Simulation summary

compound, symmetry, system, functional, remark, result
indium sulphide, Pbam, "phosphorus substituting for sulfur (site 2 of 3), 1/24 substitution", r2SCAN+D3(BJ), -, total magnetic moment per cell 1 μ_B; maximum local spin moment 0.456 μ_B
Cs2Mg2Zn6AsP5, Fmm2, -, DFT-r2SCAN, -, average distance from P to its 4 nearest neighbors 2.457 angstrom
TiNi4, I4/m, -, r2SCAN+rVV10, -, average volume per atom 11.2 Å³/atom
SnGaF5, C2/c, "thallium substituting for tin, 1/4 substitution", DFT-HSE06, -, theoretical maximum gap around the Fermi energy 2.491 eV; theoretical energy separation between the highest filled and lowest empty states 1.597 eV; total magnetic moment per cell 1 μ_B; maximum local spin moment 0.257 μ_B
In4Ga4PSb7, Pm, -, DFT (LDA), -, theoretical energy separation between the highest filled and lowest empty states 0.000 eV
TaRuRh2, P4/mmm, "Pt substituting for Ru, 1 in 8", DFT-r2SCAN, -, cell parameter a 3.855 angstrom; unit-cell edge length c 3.897 angstrom; mean distance between the dopant and its 12 nearest neighbours 2.754 angstrom; change in average atomic volume 0.274 %
Pt3S2TeSe3, -, free-standing 2D crystal, DFT-PBEsol, doubtful, electron affinity (EA) 4.56 eV
ordered Cd0.6Zn0.4S(100) slab, C2, slab thickness = 4.5 Å, HISS, -, theoretical smallest direct gap 3.704 eV
Ba2Sr2N2FBr, P2/m, -, SevenNet-0+D3(BJ) (machine-learned potential), -, average volume per atom 24.1 Å³/atom
LaY2In, I-4m2, -, DFT-r2SCAN, -, E_f -0.32 eV atom⁻¹
Zr5Fe4Co, P4/mmm, -, DFT-r2SCAN, -, average volume per atom 16.5 Å³/atom
Hf3ZrBi2P2(11-20) slab, P3m1, slab thickness = 7.6 Å, HSEsol, -, density of electronic states g(E) within roughly 0.2 eV on either side of the Fermi level 0.466 states/eV per atom
Zr5Sb3Se, P63/mcm, -, r2SCAN+SOC, -, density of electronic states g(E) within roughly 0.4 eV on either side of the Fermi level 0.557 states/eV per atom
Y2Rh3PdIn2, P3m1, "neutral indium on the yttrium site (next to 6 In, 3 Pd and 5 Rh), simulation box of 32 atoms", r2SCAN+rVV10, -, density of electronic states g(E) within roughly 0.4 eV on either side of the Fermi level 0.558 states/eV per atom
SrSnS2, Pmn21, "neutral sulfur vacancy (next to 5 Sn and 1 Sr), pure-element reservoirs, 32-atom supercell", N12, -, ΔE_f 2.25 eV
Co2HfSi2, I4/mmm, "iron substituting for cobalt, 1/10 substitution", mBEEF, -, density of electronic states g(E) within roughly 0.4 eV on either side of the Fermi level 0.432 states/eV per atom
Ir2AgPt3Ni2Al8, Amm2, -, vdW-DF2, doubtful: it includes the strain energy of another functional's geometry, E_f -0.62 eV atom⁻¹
VFe4Ga3, I4/mmm, "neutral gallium vacancy (site 2 of 2), simulation box of 32 atoms", v2-sregTM, -, density of electronic states g(E) within roughly 0.4 eV on either side of the Fermi level 0.691 states/eV per atom; DOS spin polarization near E_F -22.27 %; total magnetic moment per cell 9.503 μ_B; maximum local spin moment 1.887 μ_B
Pb8STe7, P-1, "neutral Te vacancy (site 4 of 4), 32-atom cell, from the pure elements", optB86b-vdW, doubtful: it includes the strain energy of another functional's geometry, ΔE_f 2.38 eV
CsTl2NbTe4(001) slab, I-42m, slab thickness = 9.0 Å, r2SCAN+D3(BJ), -, electron affinity (EA) 3.48 eV
Ni4In2SnBi5, P-42m, -, r2SCAN+rVV10, -, E_f 0.03 eV atom⁻¹
potassium manganese trifluoride, -, "slab cut parallel to the (100) plane, t ≈ 9 Å, outermost F atoms replaced with H", DFT-r2SCAN, -, magnetization M 1.00 μ_B/atom
YNi4In, F-43m, "neutral yttrium on the indium site, pure-element reservoirs, 24-atom supercell", r2SCAN+SOC, -, ΔE_f -0.08 eV
CoTi2S4(001) slab, C2/m, slab thickness = 15.3 Å, DFT-r2SCAN, -, theoretical VBM–CBM gap 0.00 eV